Task: estimate the RPBE ΔSCF on r²SCAN+rVV10 geometries result for a Co atom (bonded to 4 C, and to 3 Al of the surface) of intact adsorbed CoCp(CO)2 on uncovered (111) face of aluminum (adsorbate coverage of 0.91 per nm²) (remark: its lab check passed, but had no case like this; partly dissociated, with a bond stretched by over 18%; its calibration, in a metal, may not carry over; less sure for a transition metal in a compound).
Answer: Co 2p3/2 BE (vs. E_F, one-point calibration to experiment) 779.36 eV

Task: estimate the PBEsol ΔSCF on r²SCAN+rVV10 geometries result for a surface Co atom (bonded to 9 Co, and to Cl of the adsorbate; level with the adsorbate-free surface's top heavy atom; one of 9 alike) beside the adsorbed product of the step MoCl3* → MoCl2* + Cl* (earlier: MoCl5 dissociates at its bond to Cl, then the fragment gives Cl to the face) on uncovered (0001) face of cobalt (adsorbate coverage of 1.19 per nm²) (remark: its lab check passed, but had no case like this; its calibration, in a metal, may not carry over; the product may have lower forms; about the mean of a spin-split line).
Answer: Co 2p3/2 BE (vs. E_F, one-point calibration to experiment) 778.11 eV

Task: estimate the r²SCAN ΔSCF on r²SCAN+rVV10 geometries result for a Co atom (in C3CoNO4; bonded to N, 2 C and O, and to Ir of the surface) of reacted Co(CO)3(NO) (split into C2CoNO3 (on Ir) and CO (on Ir and O)) on (2×2) phase of fcc-site O on Ir(111) at 1/4 ML coverage (adsorbate coverage of 0.98 per nm²) (remark: its lab check passed, but had no case like this; its calibration, in a metal, may not carry over; other products may be lower; less sure for a transition metal in a compound).
Answer: Co 2p3/2 BE (vs. E_F, one-point calibration to experiment) 778.95 eV

Task: estimate the PBEsol ΔSCF on r²SCAN+rVV10 geometries result for a Co atom (bonded to 5 C and Co) of intact adsorbed dicobalt hexacarbonyl tert-butylacetylene on pristine NiSi(010) in the Pnma setting with b as the smallest lattice parameter (adsorbate coverage of 0.44 per nm²) (remark: its lab check passed, but had no case like this; the thin slab distorts; the surface is metastable, as it has a lower form; partly dissociated, with a bond stretched by over 18%; its calibration, in a metal, may not carry over; a bond of the surface opens; less sure for a transition metal in a compound).
Answer: Co 2p3/2 BE (vs. E_F, one-point calibration to experiment) 779.38 eV

Task: estimate the HSE06 ΔSCF on r²SCAN+rVV10 geometries result for a Co atom (bonded to 7 C) of intact adsorbed CoCp(CO)2 on hydroxylated monoclinic ZrO2(-111) surface (4.5 bridging OH/nm²) (adsorbate coverage of 0.75 per nm²) (remark: its lab check passed, but had no case like this; its calibration, in a metal, may not carry over; less sure for a transition metal in a compound).
Answer: Co 2p3/2 core-level binding energy (CLBE, from the surface's pre-adsorption vacuum level, aligned to one measured peak) 786.15 eV

Task: estimate the r²SCAN ΔSCF on r²SCAN+rVV10 geometries result for a surface Co atom (bonded to 6 Si, and to Cl of the adsorbate; 0.6 Å below the adsorbate-free surface's top heavy atom) beside reacted PCl3 (split into P (on Co and Si), 2 × Cl (on Si) and Cl (on Co and Si)) on clean Si-Co-Si trilayer-terminated CoSi2(111) (adsorbate coverage of 0.91 per nm²) (remark: its lab check passed, but had no case like this; its calibration, in a metal, may not carry over; other products may be lower).
Answer: Co 2p3/2 BE (vs. E_F, one-point calibration to experiment) 778.14 eV

Task: estimate the RPBE ΔSCF on r²SCAN+rVV10 geometries result for a Co atom (in C12H9Co2O6; bonded to 4 C; one of 2 alike) of reacted dicobalt hexacarbonyl tert-butylacetylene (split into C12H9Co2O6 (on Pt) and H (on Pt)) on bare Pt(111) (coverage 0.94 per nm²) (remark: its lab check passed, but had no case like this; its calibration, in a metal, may not carry over; other products may be lower; less sure for a transition metal in a compound).
Answer: Co 2p3/2 BE (vs. E_F, one-point calibration to experiment) 779.14 eV

Q: What does RPBE ΔSCF on r²SCAN+rVV10 geometries give for a Co atom (bonded to H and 4 C, and to 3 Mo of the surface) of intact adsorbed dicobalt hexacarbonyl tert-butylacetylene on bare Mo(110) (coverage 0.65 per nm²) (remark: its lab check passed, but had no case like this; partly dissociated, with a bond stretched by over 18%; its calibration, in a metal, may not carry over; less sure for a transition metal in a compound)?
A: The Co 2p3/2 BE (vs. E_F, one-point calibration to experiment) is 779.31 eV.